Task: estimate the r²SCAN result for Sc7Au2Te2 in Imm2.
Answer: volumetric mass density 6.31 g/cm3, formation energy with respect to competing phases 24 meV/atom, energy of cohesion 4.44 eV atom⁻¹ and density of states at the Fermi energy 0.76 per eV per atom

Task: estimate the r²SCAN result for monoclinic Co3Ni7 in C2/m.
Answer: volumetric mass density 9.21 g/cm3, formation energy with respect to competing phases 18 meV/atom, energy of cohesion 4.67 eV atom⁻¹ and density of states at the Fermi energy 0.89 per eV per atom

Task: estimate the HSE06+D3 result for tetragonal LiSbS in P4/nmm.
Answer: volumetric mass density 4.18 g/cm3 and formation energy with respect to competing phases 59 meV/atom

Q: What does r2SCAN+rVV10 give for rhombohedral PtBrCl in R-3m?
A: The volumetric mass density is 6.85 g/cm3, the formation energy with respect to competing phases is 32 meV/atom and the energy of cohesion is 3.40 eV atom⁻¹.

Task: estimate the GGA-PBEsol result for Zr3AlC2 MAX phase in P63/mmc.
Answer: volumetric mass density 5.75 g/cm3, formation energy with respect to competing phases 3 meV/atom and density of states at the Fermi energy 0.29 per eV per atom
Experiment gives it a density of 5.77 g/cm³ (theoretical density from lattice parameters).

Q: What does r²SCAN give for brookite TiO2 in Pbca?
A: The volumetric mass density is 4.13 g/cm3, the formation energy with respect to competing phases is -147 meV/atom and the energy of cohesion is 6.76 eV atom⁻¹.
In experiments on it, the density is 4.133 g/cm³ (brookite). In experiments on TiO2 (rutile, P42/mnm), the cohesive energy is 6.63 eV per atom.

Task: estimate the optB86b-vdW result for orthorhombic Na2PdSe2 in Cmc21.
Answer: volumetric mass density 4.60 g/cm3 and formation energy with respect to competing phases -34 meV/atom

Q: What does r²SCAN give for orthorhombic Nb2RuIr3 in Cmmm?
A: The volumetric mass density is 15.78 g/cm3, the formation energy with respect to competing phases is -33 meV/atom, the energy of cohesion is 7.35 eV atom⁻¹ and the density of states at the Fermi energy is 0.41 per eV per atom.

Task: estimate the r²SCAN result for orthorhombic Ba3CoO5 in Pnma.
Answer: volumetric mass density 5.81 g/cm3, formation energy with respect to competing phases 15 meV/atom and energy of cohesion 5.18 eV atom⁻¹

Q: What does r²SCAN give for orthorhombic Ba3Ag4As4 in Immm?
A: The volumetric mass density is 6.93 g/cm3, the formation energy with respect to competing phases is 41 meV/atom, the energy of cohesion is 3.39 eV atom⁻¹ and the density of states at the Fermi energy is 0.11 per eV per atom.

Q: What does r2SCAN+U+rVV10 give for Ni3O(OH)4 in P-3m1?
A: The volumetric mass density is 4.57 g/cm3 and the formation energy with respect to competing phases is 17 meV/atom.

Task: estimate the r²SCAN result for tetragonal BaMg2In2 in I4/mmm.
Answer: volumetric mass density 4.62 g/cm3, formation energy with respect to competing phases -22 meV/atom, energy of cohesion 2.47 eV atom⁻¹ and density of states at the Fermi energy 0.44 per eV per atom

Task: estimate the GGA-PBEsol result for tetragonal Ti2CuGa in P4/mmm.
Answer: volumetric mass density 6.60 g/cm3, formation energy with respect to competing phases 31 meV/atom and density of states at the Fermi energy 1.27 per eV per atom

Q: What does r2SCAN+rVV10 give for TiGeO4 in Cmmm?
A: The volumetric mass density is 5.19 g/cm3, the formation energy with respect to competing phases is 12 meV/atom and the energy of cohesion is 6.00 eV atom⁻¹.

Task: estimate the r²SCAN result for rhombohedral CrGeO2 in R-3m.
Answer: volumetric mass density 5.56 g/cm3, formation energy with respect to competing phases 149 meV/atom, energy of cohesion 4.98 eV atom⁻¹ and density of states at the Fermi energy 0.10 per eV per atom

Task: estimate the r²SCAN result for monoclinic BaO2·8H2O in C2/c.
Answer: volumetric mass density 2.21 g/cm3, formation energy with respect to competing phases 13 meV/atom and energy of cohesion 3.68 eV atom⁻¹
Experiment gives BaO2(H2O)8 (hexagonal) a density of 2.292 g/cm³ (298 K).

Q: What does GGA-PBEsol give for monoclinic Ti5TaC5 in C2/m?
A: The volumetric mass density is 6.59 g/cm3, the formation energy with respect to competing phases is 24 meV/atom and the density of states at the Fermi energy is 0.35 per eV per atom.

Task: estimate the r2SCAN+rVV10 result for tetragonal Al2SeO6 in P42/mnm.
Answer: volumetric mass density 4.78 g/cm3, formation energy with respect to competing phases 9 meV/atom and energy of cohesion 5.19 eV atom⁻¹

Task: estimate the r²SCAN result for orthorhombic Ti15ReN8 in Imm2.
Answer: volumetric mass density 5.77 g/cm3, formation energy with respect to competing phases 87 meV/atom, energy of cohesion 6.22 eV atom⁻¹ and density of states at the Fermi energy 0.49 per eV per atom

Task: estimate the r²SCAN result for tetragonal Pt2CuAl in P4/mmm.
Answer: volumetric mass density 14.51 g/cm3, formation energy with respect to competing phases 11 meV/atom, energy of cohesion 5.46 eV atom⁻¹ and density of states at the Fermi energy 0.18 per eV per atom

Q: What does r²SCAN give for tetragonal CaZn12 in I4/mmm?
A: The volumetric mass density is 6.86 g/cm3, the formation energy with respect to competing phases is 46 meV/atom, the energy of cohesion is 1.67 eV atom⁻¹ and the density of states at the Fermi energy is 0.23 per eV per atom.

Task: estimate the HSE result for orthorhombic Mg7Ta16SbO48 in Fmmm.
Answer: volumetric mass density 7.88 g/cm3 and formation energy with respect to competing phases 46 meV/atom

Task: estimate the r²SCAN result for Gd2Al3 in Fdd2.
Answer: volumetric mass density 5.72 g/cm3, formation energy with respect to competing phases 53 meV/atom, energy of cohesion 4.24 eV atom⁻¹ and density of states at the Fermi energy 0.58 per eV per atom

Task: estimate the r2SCAN+rVV10 result for 1T-HfSe2 in P-3m1.
Answer: volumetric mass density 7.38 g/cm3, formation energy with respect to competing phases -212 meV/atom and energy of cohesion 5.58 eV atom⁻¹
As measured, it has a density of 7.46 g/cm³.